Task: estimate the r²SCAN on r²SCAN+rVV10 geometries result for the reaction Si-N + H2S → Si-SH + H-N of one molecule with one Si-N bond in amorphous Si3N4 (at one 1.65 Å bond picked for a low transition state and for a low product, with the attacked Si bonded to 4 N, and the leaving N to 3 Si at angles of 118° and 132° to the bond) (remark: the same calculation in r2SCAN+rVV10 missed its lab check on reaction energies; a learned potential made the glass; the molecule splits at another bond first; the attacked bond doesn't fully break).
Answer: reaction energy (from the free gas and the empty glass, negative if favourable) 0.82 eV

Q: What does r²SCAN+rVV10//rev-vdW-DF2 give for the reaction cyclo[C(CH3)CH2CHCHCHCH]* → PhMe* + H* on Mo(110) (remark: not checked against measurements)?
A: The reaction energy (each species adsorbed separately) is -0.97 eV.

Task: estimate the r²SCAN+rVV10//rev-vdW-DF2 result for the dissociation of adsorbed BH3 into adsorbed BH2 and H on Ru(0001) (remark: not checked against measurements).
Answer: reaction energy (each species adsorbed separately) 0.05 eV

Task: estimate the RPBE//rev-vdW-DF2 result for the reaction Ir(C2H4)2(acac)* + H* → Ir(C2H4)2* + Hacac* on Ir(111) (Hacac: acetylacetone (enol), acac: acetylacetonate) (remark: this method puts whole depositions too far uphill).
Answer: reaction energy (each species adsorbed separately) -0.61 eV

Q: What does ωB97M-V//r²SCAN+rVV10 give for the reaction Si-H* + hexyne → Si-(hexyne·H)* (hexyne = 3-hexyne) on Si(100)-(2×1), with one H on each dimer atom (1.18 nm² cell) (remark: not checked against measurements)?
A: The reaction energy (from the separated reactants to the adsorbed products) is -2.12 eV.

Task: estimate the rev-vdW-DF2//r²SCAN+rVV10 result for the reaction [C4H7O2]* + Ru(EtCp)2 → EtCp* + [C4H7O2]Ru(EtCp) (Ru(EtCp)2 = bis(ethylcyclopentadienyl)ruthenium) at a full inhibitor layer of butanoic acid (bound by nPrCOOH + OH* → C4H7O2* + H2O; 0.7 per nm²) on SiOCH model surface of methylated a-SiO2 (2.8 Si-CH3/nm², 1.4 OH/nm²) (1.45 nm² surface unit cell) (remark: not checked against measurements; one patch of a glass that a learned potential made; the slab may have a lower form).
Answer: reaction energy (from the separated reactants to the separated products) 2.80 eV

Q: What does r²SCAN+rVV10 give for the reaction [C6H5S]* + HfCp(NMe2)3 → NMe2* + [C6H5S]Hf(C5H5)(NMe2)2 (HfCp(NMe2)3 = (cyclopentadienyl)tris(dimethylamido)hafnium) at a full inhibitor layer of benzenethiol (bound by PhSH → C6H5S* + ½ H2; 5.4 per nm²) on clean copper (111) surface (1.48 nm² surface unit cell) (remark: not checked against measurements; a surface atom is drawn up, over an unknown barrier)?
A: The reaction energy (from the separated reactants to the adsorbed products) is 1.17 eV and the reaction energy (from the separated reactants to the separated products) is 2.70 eV.

Q: What does optB88-vdW//rev-vdW-DF2 give for the surface reaction cyclo[CCCH2CHCHCHCH2CH](ads) → cyclo[CCCH2CHCHCCH2CH](ads) + H(ads) on Rh(111) (remark: not checked against measurements)?
A: The reaction energy (each species adsorbed separately) is 0.08 eV.

Task: estimate the RPBE//rev-vdW-DF2 result for *SiH2Cl → *SiHCl + *H on t-MoSi2(112) (tetragonal phase, Si-terminated) (remark: not checked against measurements).
Answer: reaction energy (each species adsorbed separately) -0.21 eV

Q: What does r²SCAN+rVV10//rev-vdW-DF2 give for SiFI(ads) → SiI(ads) + F(ads) on Si-terminated Mo3Si(110) (remark: not checked against measurements)?
A: The reaction energy (each species adsorbed separately) is 0.22 eV.

Q: What does rev-vdW-DF2//r²SCAN+rVV10 give for the reaction Ga (adatom) + In (top layer) → Ga (top layer) + In (adatom) (an adatom's exchange into the top layer) on bare InP(110) (surface cell area 1.47 nm²) (remark: not checked against measurements)?
A: The reaction energy is -0.43 eV and the reaction energy (to the product, at the best site found) is -0.51 eV.

Q: What does r²SCAN+rVV10//rev-vdW-DF2 give for the dissociation of adsorbed CH3CHCO into adsorbed CH2CHCO and H on Co(0001) (remark: not checked against measurements)?
A: The reaction energy (each species adsorbed separately) is -0.49 eV.